Computed values

With r²SCAN+U, we obtain for TlV2O5 in P2_1/c, No. 14 a theoretical minimum direct energy gap of 1.71 eV.